Calculated properties

formula  space group  method  remark  alloy formation enthalpy from the P3m1 parent compounds Mg₂Zn₄SSe₅ and Mg₂Cd₄SSe₅ [meV per atom]
Mg2Zn2Cd2SSe5  P3m1  HSE  doubtful: it includes the strain energy of another functional's geometry  18.64